With HSE06 (relaxed in HSE06), we obtain for O at an interstitial site in amorphous Ga-Zn oxide (Ga:Zn = 2:1 at. ratio) (site with a peroxide configuration at q = 0, O–Ga and O–Zn bonds of 1.89 and 2.22 Å on one O and 1.86 and 2.05 Å on the other, respectively) (remark: a learned potential made the glass; not checked against measurements, and a related check on crystals missed; one site in one model) an effective electron correlation energy (U) of -0.62 eV.
Calculations on polar o-HfO2 with 3.12% of the cations replaced by Ba and 1.56% of the O sites left vacant as compensation ((111) film, +3% epitaxial strain, one Hf31BaO63 SQS supercell) with r2SCAN+rVV10 (remark: not checked against measurements) yield a mean static dielectric constant at fixed strain of 26.1, a κ along the surface normal of the film (static, fixed strain) of 23.0, an average high-frequency dielectric constant ε∞ of 4.68, an εa at fixed strain (static, long axis) of 21.0, an εb at fixed strain (static) of 27.3 and an ε33^S (static, polar axis c) of 30.0.